When one impact of a neutral 66 eV Ar atom on (0001) face of graphite (incident along the normal, on a line that passes 0.70 Å from C at the top and 0.72 Å from C at the top, slab at 0 K) is calculated with RPBE molecular dynamics (remark: not checked against measurements; the slab relaxed to another structure in this functional; one trajectory, not a mean), the maximum depth reached by the incident Ar (zero at the highest slab atom, positive into the slab) is 6.38 Å and the greatest recoil energy of any of the slab's atoms is 11.91 eV. When one impact of a neutral 25 eV Ar atom on Si0.5Ge0.5(100)-p(2×2) (clean, buckled dimers) (incident along the normal, on a line that passes 0.68 Å from Ge 4.4 Å below the top and 1.25 Å from Si 5.8 Å below the top, slab at 0 K) is calculated with r2SCAN molecular dynamics (remark: the slab is thin for this impact; one trajectory, not a mean), the maximum depth reached by the incident Ar (zero at the highest slab atom, positive into the slab) is 3.00 Å.